Calculated properties

| Formula | Space group | Theory | Result |
|---|---|---|---|
| La3MgP2N6 | P-3m1 | r²SCAN | interband part of Im ε(ω) at a photon energy of 0.5 eV 12; interband part of Im ε(ω) at a photon energy of 0.75 eV 7.5; interband part of Im ε(ω) at a photon energy of 1 eV 2.9; interband part of Im ε(ω) at a photon energy of 1.25 eV 0.46; interband part of Im ε(ω) at a photon energy of 1.5 eV 0.53; interband part of Im ε(ω) at a photon energy of 2 eV 0.99 |
| YTe2 | C2/m | r²SCAN+rVV10 | interband part of Im ε(ω) at a photon energy of 0.5 eV 6.1; interband part of Im ε(ω) at a photon energy of 0.75 eV 5.1; interband part of Im ε(ω) at a photon energy of 1 eV 5.1; interband part of Im ε(ω) at a photon energy of 1.25 eV 5.3; interband part of Im ε(ω) at a photon energy of 1.5 eV 5.9; interband part of Im ε(ω) at a photon energy of 2 eV 9.3 |
| Ca4PdAu | C2/c | r²SCAN | interband part of Im ε(ω) at a photon energy of 3 eV 2.9; interband part of Im ε(ω) at a photon energy of 5 eV 3.6 |
| Y3PtAl3Si2 | P-62m | r²SCAN | interband part of Im ε(ω) at a photon energy of 3 eV 20; interband part of Im ε(ω) at a photon energy of 5 eV 9.2 |